Relaxed structures from a DFT study of the aqueous oxidation of the Ge-Si bond of GeH3-SiH3 (a cluster model of SiGe) by peracetic acid with HF; 3 further explicit waters, its parts already together, one-step oxidation

They can include metastable forms and fragments. Learned potentials proposed many of the starting structures.

The reactants' complex (2 C, 1 F, 1 Ge, 17 H, 6 O and 1 Si atoms, singlet), relaxed in B3LYP-D4 in a continuum of water:
28
pbc="F F F"
Ge 1.974 1.86 -1.553
Si -0.209 2.059 -2.501
O 0.789 -0.98 1.491
O 0.45 0.307 2.001
C -0.548 0.922 1.326
C -0.736 2.319 1.829
O -1.178 0.402 0.428
F -1.903 -3.684 0.267
O -0.961 -2.575 2.561
O 1.571 -1.911 -1.094
O -1.135 -1.89 -1.104
H 1.935 1.45 -0.071
H 2.789 0.795 -2.32
H 2.729 3.203 -1.661
H -0.842 0.728 -2.664
H -1.078 2.914 -1.654
H -0.1 2.691 -3.843
H -1.562 -2.907 -0.356
H -1.812 2.527 1.909
H -0.307 3 1.076
H -0.235 2.483 2.791
H -1.342 -3.076 1.805
H -0.572 -3.244 3.146
H 0.121 -1.605 1.941
H 1.515 -1.427 -0.246
H 1.998 -1.292 -1.708
H -1.19 -1.082 -0.542
H -0.159 -1.989 -1.254

The products' complex (2 C, 1 F, 1 Ge, 17 H, 6 O and 1 Si atoms, singlet), relaxed in B3LYP-D4 in a continuum of water:
28
pbc="F F F"
Ge -0.236 -0.422 -2.634
Si -1.925 1.779 -1.049
O -1.244 0.292 -1.276
O 0.736 1.304 1.446
C 1.54 1.144 0.529
C 2.067 2.27 -0.311
O 2.024 -0.035 0.192
F -0.577 -3.446 0.424
O -1.982 -1.548 0.57
O 1.446 -2.129 1.642
O -1.079 -0.282 2.741
H -1.202 -0.637 -3.808
H 0.297 -1.728 -2.043
H 0.855 0.609 -2.947
H -0.91 2.85 -1.199
H -2.492 1.803 0.318
H -3.008 2.012 -2.039
H -1.728 -0.908 -0.144
H 1.813 2.083 -1.366
H 3.165 2.299 -0.236
H 1.64 3.226 0.013
H 0.763 -2.688 1.204
H -1.233 -2.592 0.466
H -1.704 -1.095 1.419
H 1.712 -0.796 0.788
H 2.247 -2.674 1.664
H -0.349 0.229 2.316
H -0.634 -0.919 3.32
